Simulation summary

[GGA-PBE] CoNi2Si6 (cobalt nickel silicide) (#164), (11-20) surface plane, 7.6 Å film: surface energy γ = 1.33 J/m²
[revPBE] β-Sn (I41/amd), (100) surface, 8.9 Å film (remark: doubtful: it includes the strain energy of another functional's geometry): surface energy γ = 0.33 J/m²; vs observed: Sn (I41/amd): mean surface energy 0.673 J/m² (at melting point, in vacuum, zero creep)
[CHGNet 0.3.0 (machine-learned potential)] MgCdZn2O4 (Amm2), (010) surface, 7.9 Å film: surface energy γ = 1.75 J/m²
[LAK] rock-salt KH, (110) surface plane, 4.0 Å film (remark: doubtful: it includes the strain energy of another functional's geometry): surface energy γ = 0.34 J/m²
[GGA-PBE] PdNi3Si4 (palladium nickel silicide) (#11), (010) surface plane, 3.4 Å film: surface energy γ = 1.57 J/m²
[MS2] ordered NaCl0.5Br0.5 (#166), (11-20) surface plane, 10.4 Å film (remark: doubtful: it includes the strain energy of another functional's geometry): surface energy γ = 0.33 J/m²
[PET-MAD-S 1.6 (machine-learned potential)] wurtzite AlN (P63mc), (10-10) surface, 10.8 Å film: surface energy γ = 2.37 J/m²
[GGA-PBEsol] Heusler MnCo2Si (#225), (110) surface plane, 5.9 Å film: surface energy γ = 2.49 J/m²
[GGA-PBEsol] CaHF (#216), (110) surface plane, 7.6 Å film: surface energy γ = 0.59 J/m²
[GGA-PBEsol] wurtzite AlAs (P63mc), (10-10) surface, 6.9 Å film: surface energy γ = 0.70 J/m²
[GGA-PBE] ScTaO4 (scandium tantalum oxide) (#109), (110) surface plane, 7.1 Å film (remark: doubtful: it includes the strain energy of another functional's geometry): surface energy γ = 0.99 J/m²
[LDA] HfN (hafnium nitride) (#194), (11-20) surface plane, 9.4 Å film (remark: doubtful: it includes the strain energy of another functional's geometry): surface energy γ = 3.09 J/m²
[GGA-PBE] ordered AlP0.5As0.5 (#160), (11-20) surface plane, 3.9 Å film: surface energy γ = 0.64 J/m²
[GGA-PBE] Ti2CN (#123), (110) surface plane, 8.6 Å film: surface energy γ = 1.36 J/m²
[GGA-PBEsol] MoP (molybdenum phosphide) (#194), (11-20) surface plane, 4.8 Å film: surface energy γ = 2.41 J/m²
[GGA-PBE] TaWN2 (tantalum tungsten nitride) (#44), (100) surface plane, 4.4 Å film: surface energy γ = 2.54 J/m²
[GGA-PBEsol] Si3C2Ge (I-4m2), (100) surface, 9.8 Å film: surface energy γ = 1.15 J/m²
[PET-OMAD-S (machine-learned potential)] HfZr2TiN2 (Amm2), (010) surface, 15.2 Å film: surface energy γ = 2.10 J/m²
[r²SCAN] rutile HfO2, (001) surface plane, 4.9 Å film: surface energy γ = 2.52 J/m²
[r²SCAN] ordered W0.5Mo0.5N (#44), (100) surface plane, 4.3 Å film (remark: doubtful: it includes the strain energy of another functional's geometry): surface energy γ = 2.17 J/m²
[r²SCAN] HfSe2 (hafnium selenide) (#14), (001) surface plane, 6.5 Å film (remark: doubtful: it includes the strain energy of another functional's geometry): surface energy γ = 0.43 J/m²
[GGA-PBEsol] bcc In, (110) surface plane, 7.9 Å film: surface energy γ = 0.39 J/m²; vs observed: In (I4/mmm): mean surface energy 0.63 J/m² (generally measured just below melting point)
[rev-vdW-DF2] ordered Sn0.5Ge0.5Te (#8), (010) surface plane, 6.5 Å film (remark: doubtful: it includes the strain energy of another functional's geometry): surface energy γ = 0.48 J/m²
[PET-OMAD-S (machine-learned potential)] W2CO (#156), (11-20) surface plane, 8.8 Å film: surface energy γ = 0.67 J/m²